Simulation summary

| formula | symmetry | theory | result |
|---|---|---|---|
| BeSnCl4 | Pmn2_1 | r2SCAN+rVV10 | electrons per atom (filled shells, Sn 5s) 1.9; band centre from the valence band top (filled shells, Sn 5s) -4.54 eV; electrons per atom (filled shells, Sn 5p) 1.3; electrons per atom (filled shells, Cl 3p) 5.4; band centre from the valence band top (filled shells, Cl 3p) -2.63 eV |
| MgBeSn2P4 | I-4 | r²SCAN | electron density of states mass 0.51 m_e; effective density of conduction states at 300 K 9e+18 per cm³; distance to the next conduction band 0.10 eV; hole mass 0.49 m_e; hole density of states mass 1.2 m_e; effective density of valence states at 300 K 3.3e+19 per cm³ |